gas-phase reaction AgCl(PMe3) → AgCl + PMe3; PBE0-D3(BJ); Ag-L bond length in the reactant (L = leaving ligand, bound through P): 2.322 Å; total Wiberg-Mayer bond order to the dissociating ligand: 0.49; relaxed force constant of the breaking bond: 137 N/m; net charge on the dissociating ligand in the undissociated reactant from Bader analysis: 0.33 e; vertical electronic dissociation energy (unrelaxed fragments): 197 kJ mol⁻¹